Relaxed structures from a DFT study of these cases:
- N on Si's site with added H near the interface of nitrided SiO2 on Si(001)
- N on Si's site near the interface of nitrided SiO2 on Si(001)

They can include metastable forms and reference structures, such as a clean host or a free molecule. Learned potentials proposed many of the starting structures, and made any amorphous part.

A periodic cell (H6N10O79Si168, charge +2), relaxed in r2SCAN:
263
Lattice="12.1738 0 0 0 12.1738 0 0.1774 0.0424 29.7856" pbc="T T T"
O 0.744 5.755 0.147
O 4.868 9.861 0.179
O 7.23 2.57 0.333
Si 10.709 11.718 0.321
Si 1.632 0.269 0.367
Si 8.774 3.042 0.564
Si 4.035 5.374 0.558
Si 10.779 7.878 0.596
Si 6.369 10.379 0.596
Si 5.793 1.899 0.678
O 1.294 3.397 0.653
Si 8.499 6.985 0.714
Si 3.42 9.277 0.706
Si 0.073 6.33 1.566
Si 9.799 1.247 1.743
Si 1.415 2.193 1.752
Si 10.932 9.871 1.816
Si 4.853 3.655 1.913
Si 8.603 4.959 1.897
Si 3.751 7.286 1.873
Si 7.345 8.636 1.886
Si 6.102 0.025 2.026
Si 2.415 10.918 1.978
Si 11.643 1.824 3.108
Si 10.549 5.43 3.098
Si 1.835 6.747 3.125
Si 8.028 0.604 3.224
Si 6.732 4.308 3.206
Si 5.552 7.912 3.232
Si 9.15 9.271 3.242
Si 0.582 10.294 3.249
Si 3.078 2.953 3.257
Si 4.233 11.622 3.309
Si 12.186 0.01 4.547
Si 7.359 2.455 4.548
Si 11.036 3.631 4.527
Si 2.412 4.867 4.488
Si 9.833 7.312 4.45
Si 6.127 6.096 4.6
Si 1.233 8.491 4.589
Si 4.887 9.738 4.579
Si 3.68 1.225 4.699
Si 8.558 11.008 4.667
Si 9.187 3.058 5.898
Si 0.64 4.259 5.914
Si 4.248 5.47 5.88
Si 7.999 6.705 5.871
Si 11.578 7.902 5.918
Si 3.065 9.118 5.928
Si 1.815 0.597 5.964
Si 5.551 1.829 5.964
Si 6.706 10.361 5.951
Si 10.4 11.59 5.974
Si 9.751 1.242 7.302
Si 1.223 2.444 7.296
Si 4.881 3.665 7.278
Si 8.565 4.888 7.264
Si 12.185 6.082 7.276
Si 3.657 7.279 7.277
Si 7.347 8.513 7.266
Si 10.992 9.726 7.294
Si 2.443 10.931 7.298
Si 6.101 12.161 7.333
Si 3.055 3.041 8.646
Si 6.715 4.287 8.623
Si 10.366 5.506 8.644
Si 1.83 6.686 8.646
Si 5.495 7.9 8.612
Si 9.158 9.121 8.645
Si 7.93 0.605 8.673
Si 11.575 1.834 8.653
Si 0.639 10.305 8.664
Si 4.26 11.533 8.672
Si 3.634 1.201 9.997
Si 7.279 2.449 9.997
Si 10.956 3.675 9.974
Si 2.457 4.875 10.012
Si 6.114 6.106 9.998
Si 9.756 7.314 10.043
Si 1.221 8.481 10.049
Si 4.839 9.676 10.029
Si 8.531 10.93 10.008
Si 12.184 12.148 9.975
Si 9.135 3.073 11.32
Si 0.605 4.251 11.334
Si 6.685 10.3 11.335
Si 10.387 11.516 11.341
Si 1.829 0.534 11.353
Si 5.431 1.839 11.363
Si 4.288 5.526 11.37
Si 7.912 6.722 11.389
Si 11.571 7.927 11.436
Si 3.015 9.048 11.456
Si 9.762 1.216 12.589
Si 1.206 2.389 12.637
Si 6.036 12.136 12.629
Si 4.867 3.716 12.725
Si 8.477 4.851 12.711
Si 12.153 6.035 12.736
Si 7.274 8.525 12.774
Si 10.965 9.761 12.82
Si 2.372 10.894 12.776
Si 3.665 7.239 12.887
Si 7.914 0.622 13.847
Si 11.591 1.76 14.026
Si 2.969 3.138 13.995
Si 4.239 11.52 14.028
Si 6.696 4.244 14.132
Si 10.305 5.448 14.092
Si 9.094 9.164 14.12
Si 1.782 6.469 14.189
Si 5.501 7.941 14.243
Si 0.603 10.31 14.264
H 0.988 4.247 14.757
N 1.951 4.568 14.96
Si 3.768 1.264 15.287
Si 7.367 2.337 15.32
Si 10.735 3.497 15.288
Si 8.492 11.123 15.325
Si 9.682 7.273 15.404
Si 6.056 6 15.541
Si 12.213 0.103 15.611
Si 1.154 8.371 15.628
Si 4.89 9.849 15.606
Si 5.724 1.286 16.614
Si 1.992 1.04 16.734
Si 9.298 2.38 16.712
Si 6.575 11.215 16.721
Si 10.099 12.167 16.712
Si 2.223 4.278 16.758
Si 7.835 6.931 16.785
H 10.814 9.474 16.849
Si 11.313 8.07 16.865
Si 3.136 8.785 16.871
Si 4.182 5.683 16.983
O 7.197 8.471 17.032
O 1.91 2.687 17.091
O 3.582 7.211 17.07
O 1.139 5.071 17.697
O 2.355 0.061 18.008
H 5.51 1.897 17.954
O 8.912 3.246 18.08
N 9.945 11.338 18.247
O 0.427 10.545 18.353
N 7.166 10.806 18.37
O 4.602 5.33 18.504
Si 7.021 9.1 18.54
N 2.986 9.486 18.476
Si 1.967 10.854 18.813
O 5.545 8.72 19.04
Si 8.403 6.693 19.076
Si 8.46 11.672 19.116
Si 11.196 7.494 19.205
Si 11.214 10.601 19.205
O 8.177 1.107 19.272
Si 0.96 5.289 19.326
O 8.14 8.301 19.418
Si 8.356 2.714 19.522
N 9.979 6.229 19.632
O 0.474 6.823 19.569
O 7.178 5.863 19.69
Si 4.072 8.798 19.681
O 11.931 4.353 19.896
Si 3.911 5.679 19.939
O 6.902 3.305 19.974
O 2.413 5.028 20.008
N 11 9.035 20.034
O 3.716 7.276 20.131
O 1.978 11.107 20.405
O 11.341 11.729 20.376
Si 10.475 4.771 20.559
O 8.763 11.165 20.625
N 9.457 3.303 20.737
Si 6.584 4.743 20.685
O 4.991 4.98 20.925
O 4.089 9.762 20.978
Si 10.101 11.688 21.427
Si 2.922 10.673 21.654
Si 10.777 9.023 21.783
O 7.434 4.967 22.044
O 9.843 0.917 22.079
O 10.737 5.292 22.086
O 9.475 8.187 22.244
Si 9.339 2.427 22.285
O 3.458 12.037 22.319
O 10.519 10.506 22.417
O 12.092 8.488 22.56
O 2.185 9.762 22.75
O 7.873 2.272 23
O 5.862 0.557 23.073
O 10.414 3.036 23.302
Si 11.089 4.489 23.457
O 5.519 5.558 23.547
Si 7.114 5.654 23.475
Si 4.33 0.367 23.573
O 0.513 4.376 23.585
O 7.518 7.215 23.599
Si 0.981 9.129 23.609
Si 8.807 8.196 23.739
Si 7.018 1.265 23.969
O 2.958 5.239 24.027
O 3.887 1.81 24.19
O 8.423 9.682 24.285
O 7.962 0.108 24.538
O 7.833 4.776 24.622
O 1.463 7.93 24.578
O 0.383 10.284 24.555
Si 1.627 4.628 24.717
Si 4.418 5.447 24.69
H 9.761 7.612 24.674
O 4.201 11.412 24.729
O 10.427 5.105 24.795
Si 8.757 11.026 25.144
O 10.316 11.469 25.098
O 6.234 1.986 25.237
Si 4.676 2.482 25.469
O 4.528 6.811 25.548
O 1.919 3.294 25.572
O 4.703 4.102 25.55
Si 9.095 4.678 25.632
Si 11.694 10.935 25.74
O 1.096 5.655 25.822
Si 0.934 7.232 25.942
O 5.414 9.4 25.889
Si 4.398 10.654 26.128
O 9.208 3.187 26.25
O 11.544 7.47 26.239
Si 5.319 7.879 26.478
O 0.394 12.075 26.479
O 3.015 9.995 26.686
O 8.36 10.793 26.694
O 8.872 5.707 26.84
O 6.799 7.346 26.777
N 3.814 2.05 26.925
O 11.307 9.911 26.924
Si 2.327 2.932 27.094
O 1.769 7.747 27.214
O 4.879 11.742 27.249
O 9.253 8.247 27.284
Si 10.856 8.432 27.332
O 10.843 1.496 27.523
Si 8.213 7.026 27.472
Si 9.451 2.291 27.584
H 7.306 1.388 27.701
Si 2.913 8.738 27.716
Si 12.287 0.843 27.767
N 8.266 1.086 27.818
O 1.205 2.011 27.769
O 4.365 7.996 27.791
Si 4.233 0.831 28.055
O 2.351 4.252 28.063
Si 8.449 11.583 28.104
O 11.388 8.108 28.814
O 9.551 3.326 28.851
O 9.863 11.346 28.892
O 2.974 0.385 28.984
O 5.366 1.453 29.03
O 7.967 6.774 29.04
O 7.299 10.902 29.027
H 5.127 5.615 29.19
O 2.574 9.196 29.22
N 0.234 0.086 29.35
Si 2.093 4.692 29.615

A periodic cell (H6N10O79Si168, charge +2), relaxed in r2SCAN:
263
Lattice="12.1738 0 0 0 12.1738 0 0.1774 0.0424 29.7856" pbc="T T T"
O 0.756 5.785 0.131
O 4.861 9.875 0.174
O 7.223 2.61 0.309
Si 10.702 11.737 0.319
Si 1.617 0.301 0.356
Si 8.772 3.067 0.542
Si 4.041 5.407 0.541
O 1.301 3.431 0.642
Si 10.774 7.902 0.6
Si 6.362 10.391 0.594
Si 5.788 1.93 0.651
Si 8.494 7.01 0.722
Si 3.413 9.3 0.71
Si 0.086 6.36 1.551
Si 9.799 1.28 1.728
Si 1.417 2.228 1.741
Si 10.939 9.899 1.814
Si 4.863 3.691 1.896
Si 8.62 4.982 1.885
Si 3.76 7.312 1.871
Si 7.351 8.666 1.892
Si 6.106 0.059 2
Si 2.417 10.957 1.967
Si 11.644 1.869 3.094
Si 10.563 5.466 3.091
Si 1.844 6.782 3.12
Si 8.03 0.645 3.207
Si 3.087 2.995 3.243
Si 6.745 4.351 3.193
Si 5.559 7.947 3.235
Si 9.16 9.31 3.242
Si 0.589 10.333 3.244
Si 4.241 11.667 3.292
Si 9.853 7.353 4.446
Si 0.029 0.06 4.53
Si 7.382 2.505 4.53
Si 11.057 3.675 4.521
Si 2.436 4.908 4.485
Si 6.154 6.139 4.602
Si 1.248 8.534 4.58
Si 4.899 9.789 4.566
Si 3.703 1.275 4.684
Si 8.574 11.057 4.653
Si 1.835 0.654 5.945
Si 5.579 1.893 5.943
Si 9.207 3.112 5.891
Si 0.662 4.308 5.909
Si 4.275 5.52 5.878
Si 8.027 6.757 5.88
Si 11.597 7.951 5.915
Si 3.081 9.168 5.916
Si 6.724 10.412 5.936
Si 10.418 11.646 5.958
Si 6.141 0.057 7.302
Si 9.793 1.304 7.294
Si 1.257 2.499 7.289
Si 4.922 3.717 7.278
Si 8.601 4.939 7.271
Si 12.215 6.134 7.272
Si 3.685 7.339 7.264
Si 7.373 8.581 7.267
Si 11.012 9.79 7.279
Si 2.466 10.993 7.277
Si 3.09 3.103 8.636
Si 6.75 4.351 8.635
Si 1.863 6.749 8.634
Si 5.522 7.957 8.605
Si 9.189 9.204 8.649
Si 0.663 10.371 8.644
Si 4.302 11.612 8.624
Si 7.975 0.66 8.658
Si 11.612 1.903 8.656
Si 10.404 5.564 8.651
Si 12.22 0.043 9.972
Si 3.677 1.259 9.974
Si 7.351 2.496 9.992
Si 11.023 3.744 9.997
Si 2.499 4.939 10.001
Si 6.127 6.168 10.01
Si 9.774 7.387 10.026
Si 1.245 8.555 10.02
Si 4.892 9.778 9.976
Si 8.575 11.024 10.036
Si 1.882 0.588 11.338
Si 5.502 1.841 11.326
Si 9.194 3.169 11.343
Si 6.726 10.352 11.336
Si 0.673 4.354 11.359
Si 4.296 5.589 11.39
Si 7.934 6.784 11.38
Si 11.586 8.004 11.401
Si 3.072 9.167 11.364
Si 10.456 11.637 11.397
Si 9.793 1.344 12.639
Si 1.345 2.487 12.632
Si 5.02 3.752 12.682
Si 8.517 4.943 12.721
Si 12.194 6.158 12.727
Si 6.085 12.169 12.651
Si 3.684 7.414 12.8
Si 7.301 8.57 12.779
Si 10.99 9.829 12.814
Si 2.412 10.953 12.76
Si 3.322 2.741 13.822
Si 7.962 0.685 13.88
Si 10.338 5.553 14.041
Si 4.3 11.439 14.038
Si 6.766 4.278 14.147
Si 1.773 6.878 14.083
Si 9.12 9.222 14.117
Si 5.513 7.94 14.218
Si 0.61 10.448 14.247
Si 12.164 2.103 14.467
H 2.177 5.676 14.869
Si 8.54 11.165 15.336
Si 3.844 1.121 15.388
Si 7.427 2.386 15.371
Si 9.634 7.307 15.39
Si 10.884 3.79 15.462
Si 5.91 5.955 15.529
N 0.426 3.485 15.585
Si 1.086 8.57 15.603
Si 4.913 9.778 15.644
Si 0.126 0.117 15.701
Si 5.813 1.271 16.65
Si 10.148 0.042 16.734
Si 9.376 2.453 16.708
Si 7.755 6.887 16.741
Si 6.614 11.188 16.724
Si 1.662 3.85 16.77
Si 3.81 5.483 16.785
Si 2.069 0.852 16.892
O 3.368 7.067 16.941
Si 11.271 8.065 16.874
Si 3.082 8.69 16.858
H 10.709 9.443 16.948
O 7.172 8.443 17.011
O 1.97 2.39 17.482
O 0.966 4.834 17.873
H 5.54 1.845 17.993
O 8.977 3.232 18.126
O 2.514 11.989 18.07
N 9.973 11.339 18.247
O 4.186 5.058 18.317
O 0.429 10.475 18.367
N 7.193 10.757 18.366
Si 7.016 9.056 18.527
N 2.953 9.292 18.496
Si 1.977 10.665 18.86
Si 8.358 6.627 19.031
O 5.541 8.671 19.019
Si 8.478 11.635 19.11
O 8.184 1.065 19.249
Si 11.154 7.434 19.218
Si 11.214 10.558 19.214
O 8.123 8.233 19.394
Si 8.362 2.664 19.527
Si 0.863 5.175 19.467
O 7.1 5.799 19.598
N 9.918 6.168 19.636
O 0.406 6.734 19.615
Si 4.072 8.647 19.671
Si 3.794 5.501 19.839
O 6.889 3.236 19.921
O 3.752 7.106 20.029
N 10.978 8.989 20.038
O 11.847 4.278 20.096
O 2.302 4.944 20.164
O 11.352 11.682 20.391
O 1.952 10.906 20.451
Si 6.535 4.671 20.607
Si 10.373 4.744 20.637
O 8.774 11.13 20.62
N 9.395 3.259 20.787
O 4.933 4.823 20.762
O 4.076 9.579 20.994
Si 10.105 11.652 21.436
Si 2.941 10.525 21.679
Si 10.771 8.988 21.791
O 7.347 4.945 21.98
O 9.835 0.876 22.096
O 10.572 5.299 22.162
Si 9.312 2.378 22.317
O 9.471 8.153 22.253
O 3.483 11.916 22.286
O 10.509 10.468 22.427
O 12.095 8.462 22.561
O 2.23 9.661 22.826
O 7.845 2.224 23.02
O 5.845 0.495 23.07
O 10.383 3.003 23.332
Si 7.046 5.641 23.413
Si 4.307 0.306 23.549
Si 11.009 4.479 23.498
O 5.446 5.565 23.478
O 7.465 7.2 23.537
O 0.439 4.417 23.599
Si 0.971 9.081 23.636
Si 8.769 8.153 23.73
Si 6.985 1.214 23.976
O 2.893 5.257 24.018
O 3.852 1.761 24.14
O 8.411 9.641 24.292
O 7.929 0.065 24.553
O 7.767 4.774 24.573
Si 4.37 5.437 24.648
O 1.413 7.882 24.617
O 0.375 10.262 24.553
Si 1.573 4.634 24.717
H 9.683 7.532 24.682
O 4.156 11.389 24.737
O 10.36 5.07 24.85
Si 8.746 10.991 25.142
O 10.3 11.45 25.073
O 6.186 1.942 25.226
Si 4.629 2.451 25.419
O 1.892 3.285 25.542
O 4.668 4.072 25.471
O 4.51 6.78 25.538
Si 8.994 4.657 25.63
Si 11.675 10.919 25.727
O 1.064 5.623 25.87
O 5.363 9.383 25.896
Si 0.885 7.198 25.984
Si 4.354 10.642 26.139
O 9.096 3.16 26.239
O 11.492 7.428 26.261
Si 5.267 7.86 26.479
O 0.366 12.059 26.476
O 2.971 9.987 26.702
O 8.371 10.769 26.699
O 8.76 5.673 26.846
O 6.748 7.352 26.803
N 3.781 2.041 26.889
O 11.27 9.889 26.899
Si 2.301 2.932 27.068
O 1.707 7.744 27.251
O 9.214 8.22 27.285
Si 10.813 8.419 27.331
O 4.847 11.735 27.251
O 10.81 1.496 27.482
Si 8.16 7.014 27.485
Si 9.411 2.281 27.569
Si 12.256 0.849 27.747
H 7.278 1.36 27.707
O 1.168 2.024 27.742
Si 2.865 8.73 27.731
N 8.241 1.068 27.828
O 4.305 7.968 27.787
Si 4.215 0.844 28.037
O 2.352 4.249 28.045
Si 8.444 11.568 28.103
O 9.545 3.326 28.825
O 11.359 8.132 28.814
O 9.859 11.347 28.895
O 2.957 0.418 28.974
O 5.349 1.485 29.005
O 7.293 10.883 29.018
O 7.942 6.782 29.061
H 5.139 5.657 29.179
O 2.553 9.203 29.237
N 0.218 0.113 29.339
Si 2.1 4.715 29.591

A periodic cell (H6N10O79Si168, charge +2), relaxed in r2SCAN:
263
Lattice="12.1738 0 0 0 12.1738 0 0.1774 0.0424 29.7856" pbc="T T T"
O 0.765 5.783 0.146
O 4.866 9.878 0.176
O 7.221 2.613 0.307
Si 10.703 11.747 0.331
Si 1.616 0.307 0.365
Si 8.77 3.074 0.543
O 1.314 3.422 0.634
Si 4.048 5.412 0.554
Si 10.781 7.907 0.616
Si 6.366 10.396 0.605
Si 5.787 1.932 0.655
Si 8.504 7.011 0.736
Si 3.421 9.301 0.724
Si 0.095 6.366 1.566
Si 9.799 1.291 1.739
Si 1.419 2.235 1.753
Si 10.944 9.908 1.829
Si 4.867 3.692 1.905
Si 8.627 4.985 1.901
Si 3.769 7.318 1.888
Si 7.356 8.672 1.902
Si 6.11 0.066 2.011
Si 2.42 10.963 1.973
Si 11.646 1.885 3.107
Si 10.571 5.479 3.109
Si 1.85 6.796 3.137
Si 8.031 0.656 3.224
Si 6.747 4.354 3.205
Si 3.088 3.007 3.254
Si 5.567 7.958 3.252
Si 9.162 9.323 3.258
Si 0.595 10.35 3.261
Si 4.24 11.68 3.301
Si 0.033 0.078 4.549
Si 11.062 3.69 4.544
Si 2.44 4.923 4.498
Si 9.863 7.372 4.469
Si 7.385 2.515 4.552
Si 6.16 6.144 4.613
Si 1.26 8.552 4.601
Si 4.901 9.804 4.579
Si 3.705 1.289 4.697
Si 8.576 11.071 4.676
Si 9.212 3.126 5.914
Si 0.672 4.325 5.928
Si 4.279 5.534 5.894
Si 8.031 6.763 5.891
Si 11.611 7.979 5.943
Si 3.089 9.191 5.943
Si 1.84 0.675 5.965
Si 5.577 1.907 5.963
Si 6.714 10.434 5.955
Si 10.422 11.67 5.981
Si 6.134 0.079 7.333
Si 9.797 1.322 7.325
Si 1.27 2.521 7.314
Si 4.92 3.737 7.296
Si 8.607 4.954 7.296
Si 0.053 6.153 7.292
Si 3.694 7.351 7.288
Si 7.366 8.587 7.265
Si 11.036 9.826 7.314
Si 2.477 11.021 7.304
Si 5.529 7.969 8.634
Si 9.177 9.219 8.626
Si 7.965 0.692 8.68
Si 11.629 1.924 8.681
Si 3.1 3.127 8.673
Si 6.751 4.361 8.654
Si 10.421 5.572 8.674
Si 1.872 6.767 8.663
Si 0.684 10.436 8.698
Si 4.294 11.651 8.671
Si 3.682 1.304 10.04
Si 7.333 2.524 10.029
Si 11.051 3.756 10.029
Si 2.509 4.962 10.044
Si 6.133 6.169 10.044
Si 9.773 7.416 10.007
Si 1.26 8.588 10.036
Si 4.895 9.799 9.996
Si 8.586 11.026 10.011
Si 0.1 0.118 10.055
Si 9.212 3.137 11.336
Si 6.738 10.387 11.328
Si 5.488 1.919 11.404
Si 0.696 4.361 11.417
Si 4.31 5.6 11.447
Si 7.967 6.789 11.387
Si 11.568 8.057 11.38
Si 3.073 9.212 11.397
Si 10.437 11.632 11.352
Si 1.904 0.759 11.487
Si 9.849 1.31 12.645
Si 6.099 0.025 12.657
Si 8.572 4.918 12.709
Si 12.166 6.21 12.672
Si 4.925 3.764 12.81
Si 3.686 7.439 12.826
Si 7.343 8.601 12.754
Si 11.014 9.877 12.807
Si 2.422 11.02 12.78
Si 1.381 2.644 12.898
Si 7.986 0.674 13.875
Si 1.703 6.967 14.045
Si 4.316 11.49 14.048
Si 11.678 1.904 14.101
Si 6.814 4.259 14.114
Si 10.398 5.531 14.077
Si 9.158 9.243 14.104
Si 5.562 7.995 14.197
Si 0.618 10.523 14.266
Si 3.253 3.196 14.385
H 1.905 5.78 14.893
Si 10.801 3.617 15.345
Si 8.555 11.164 15.346
Si 3.873 1.159 15.367
Si 7.431 2.368 15.361
Si 9.742 7.338 15.361
Si 6.181 6.041 15.465
Si 1.108 8.638 15.59
Si 4.958 9.82 15.618
Si 12.264 0.223 15.665
N 3.154 4.279 15.859
Si 4.135 5.601 16.512
Si 5.819 1.261 16.67
Si 9.376 2.422 16.732
Si 7.917 6.971 16.735
Si 6.639 11.197 16.744
Si 10.154 0.026 16.752
O 3.508 7.065 16.84
Si 3.143 8.706 16.775
Si 2.123 0.858 16.857
Si 11.322 8.102 16.876
O 7.283 8.497 17.021
H 10.709 9.454 16.97
Si 2.413 3.897 17.35
O 2.126 2.35 17.638
O 1.151 4.75 17.896
H 5.589 1.851 18.017
O 2.495 11.929 17.999
O 8.976 3.228 18.132
O 3.75 4.822 18.132
N 9.985 11.326 18.272
N 2.966 9.256 18.435
O 0.427 10.434 18.373
N 7.197 10.765 18.403
Si 7.045 9.065 18.539
Si 1.984 10.621 18.817
Si 8.378 6.635 19.023
O 5.554 8.647 18.967
Si 8.496 11.622 19.133
Si 11.155 7.433 19.21
Si 11.223 10.54 19.23
O 8.211 1.05 19.279
O 8.102 8.219 19.447
Si 8.376 2.645 19.529
Si 0.836 5.146 19.464
O 7.105 5.755 19.491
N 9.921 6.165 19.646
O 0.409 6.702 19.579
Si 4.079 8.605 19.588
Si 3.705 5.431 19.771
O 3.765 7.019 19.803
O 6.893 3.201 19.904
O 11.81 4.243 20.031
N 10.986 8.968 20.058
O 2.255 4.898 20.232
O 2.004 10.87 20.408
O 11.378 11.655 20.414
Si 6.544 4.654 20.528
Si 10.359 4.732 20.632
O 4.921 4.755 20.551
O 8.794 11.114 20.643
N 9.385 3.256 20.797
O 4.047 9.438 20.972
Si 10.126 11.636 21.454
Si 2.959 10.454 21.652
Si 10.768 8.966 21.812
O 7.298 4.981 21.915
O 9.859 0.869 22.098
O 10.603 5.281 22.147
Si 9.313 2.362 22.323
O 9.464 8.136 22.271
O 3.539 11.832 22.257
O 10.518 10.449 22.447
O 12.086 8.432 22.586
O 2.218 9.626 22.803
O 7.84 2.206 23.01
O 5.86 0.453 23.071
O 10.377 2.997 23.336
O 5.418 5.542 23.433
Si 7.019 5.646 23.374
Si 4.32 0.255 23.539
Si 11.013 4.468 23.499
O 7.422 7.207 23.506
O 0.442 4.397 23.601
Si 0.97 9.066 23.647
Si 8.739 8.142 23.737
Si 6.988 1.192 23.976
O 2.883 5.262 24.016
O 3.853 1.713 24.119
O 8.401 9.633 24.301
O 7.771 4.777 24.516
O 7.95 0.059 24.554
Si 4.368 5.42 24.634
O 1.421 7.875 24.633
O 0.393 10.26 24.558
Si 1.572 4.628 24.724
H 9.621 7.495 24.7
O 4.147 11.353 24.735
O 10.354 5.07 24.838
O 10.309 11.426 25.073
O 6.18 1.92 25.214
Si 8.752 10.98 25.153
Si 4.619 2.42 25.402
O 4.668 4.043 25.43
O 1.907 3.283 25.541
O 4.541 6.753 25.527
Si 8.978 4.658 25.606
Si 11.686 10.911 25.735
O 1.052 5.614 25.872
O 5.355 9.367 25.903
Si 0.879 7.189 25.997
Si 4.345 10.625 26.149
O 9.078 3.164 26.226
O 11.486 7.424 26.263
Si 5.266 7.845 26.486
O 0.364 12.061 26.481
O 2.964 9.97 26.713
O 8.377 10.769 26.709
O 8.735 5.676 26.815
O 6.748 7.359 26.824
N 3.781 2.031 26.881
O 11.285 9.881 26.907
Si 2.307 2.932 27.074
O 4.838 11.728 27.25
O 1.697 7.731 27.267
O 9.217 8.218 27.284
Si 10.816 8.416 27.342
O 10.806 1.509 27.468
Si 8.164 7.013 27.492
Si 9.404 2.289 27.563
H 7.273 1.367 27.739
O 1.163 2.031 27.735
Si 2.859 8.715 27.746
Si 12.249 0.858 27.75
N 8.239 1.072 27.825
O 4.292 7.94 27.783
Si 4.214 0.84 28.04
O 2.365 4.249 28.047
Si 8.446 11.575 28.113
O 9.535 3.335 28.818
O 11.357 8.127 28.824
O 9.864 11.358 28.899
O 2.952 0.427 28.975
O 5.351 1.481 29.004
O 7.295 10.893 29.026
O 7.97 6.766 29.066
H 5.148 5.66 29.193
O 2.56 9.192 29.25
N 0.215 0.127 29.344
Si 2.11 4.717 29.598
